DFT results

crystal, symmetry, system, functional, result
zirconium tin platinum selenide ZrSnPt3Se10, P3m1, "neutral Se vacancy (site 5 of 10), 45-atom cell", optB88-vdW, density of states N(E) averaged over approximately EF ± 0.4 eV 0.191 states/eV per atom
barium platinum gallium antimonide Ba2Pt4Ga3Sb, C222, "neutral Ga antisite on the Ba site, 30-atom cell", rMS-RPBEl, density of states N(E) averaged over approximately EF ± 0.4 eV 0.451 states/eV per atom
BaNi4Ga6, P-6m2, "neutral Ga vacancy (12-fold site), 33-atom cell", DFT-PBEsol, density of states N(E) averaged over approximately EF ± 0.4 eV 0.486 states/eV per atom
indium gallium nitride InGa6N7, R3, "neutral Ga vacancy (site 2 of 2), 28-atom cell, from the pure elements", SevenNet-0 (machine-learned potential), defect formation enthalpy ΔHf 7.41 eV